Calculated properties

Formula  Space group  Case  Functional  Remark  Result
the aqueous equilibrium C2H3N3 ⇌ C2H2N3⁻ + H⁺  -  ligand, in any protonation state: 1,2,3-triazole  ωB97M-V/SMD//B3LYP-D4 with 12 explicit outer waters plus a DLPNO-CCSD(T) correction found without them  the method's mean absolute error on like measurements is 1.0 log units  pKa at 25 °C 8.6
ordered Hf$_{0.5}$Zr$_{0.5}$O$_2$  P$\bar{1}$  In atom occupying a Zr lattice site (In$_\text{Zr}$), chemically ordered alloy  DFT-r2SCAN  -  distance from the In atom to its nearest neighbour, O (charge +1) 2.09 Å; displacement of the In atom from the lattice site (charge +1) 0.21 Å; distance from the In atom to its nearest neighbour, O (charge 0) 2.11 Å; displacement of the In atom from the lattice site (charge 0) 0.12 Å; distance from the In atom to its nearest neighbour, O (charge -1) 2.11 Å; displacement of the In atom from the lattice site (charge -1) 0.05 Å
P42/nmc tetragonal HfO$_2$ containing 9.38% titanium on the metal sites  -  zero external stress, random alloy modelled by one Hf$_{29}$Ti$_3$O$_{64}$ SQS  DFT-r2SCAN  the same calculation in r2SCAN+rVV10 missed its lab check; the tetragonal cell is distorted, and is tetragonal only on average  energy relative to the polar Pca21 phase 41.6 meV per formula unit
gas-phase dissociation GaMe(OEt) → Ga(OEt) + CH3  -  -  PBE0-D3(BJ)//ωB97X-D3(BJ)  not checked against measurements  bond dissociation energy at 0 K 0.94 eV
polar orthorhombic (Pca21) ZrO$_2$ with Sr on 3.12% of the cation sites and compensating vacancies on 1.56% of the O sites  -  Zr$_{31}$SrO$_{63}$ SQS (one configuration), (111) film, in-plane strain +1% biaxial, single domain, long axis labelled 1, polarization axis labelled 3 with its sense taken from the fluorite parent  DFT-r2SCAN  not checked against measurements  piezoelectric constant d33,f of a clamped film (along its normal) -2.34 pm/V
gas-phase ion-pair dissociation e⁻ + GeH$_2$I$_2$ → GeHI$_2$⁺ + H⁻ + e⁻  -  -  CCSD(T)//ωB97X-D3(BJ)  not checked against measurements  thermochemical threshold energy at 0 K 10.10 eV
bare Ru(0001) versus methylated amorphous SiO2 (a model of SiOCH), with 2.8 Si-CH3 and 1.4 OH per nm²  -  initial uptake of bis(ethylcyclopentadienyl)ruthenium after the inhibitor 1,2,4-triazole (100 Pa; a layer with a one-molecule gap in each cell wherever it stays), precursor at 10 Pa  transition-state theory on rev-vdW-DF2//r2SCAN+rVV10 (no better than guessing on published processes)  this method missed its lab check on sticking probabilities; first steps on ideal surfaces, not a film's selectivity; one patch of a glass that a learned potential made; the limits are for a further step that takes 1 s or no time; the slab may have a lower form; this approach missed its lab check on selectivity; uptake on Ru(0001) may be too high; uptake on SiOCH may be too high  lower limit of log10 of the uptake rate on Ru(0001) over that on SiOCH (150 °C) 18.9; upper limit of log10 of the uptake rate on Ru(0001) over that on SiOCH (150 °C) 21.9
the aqueous conversion of [CaF(H2O)7]⁺ (dodecahedral, singlet) to [CaF(H2O)5]⁺ (octahedral, singlet)  -  balanced by liquid water  ωB97M-V/SMD//B3LYP-D4 with no outer waters  not checked against measurements  standard Gibbs energy change at 25 °C -3.5 kJ/mol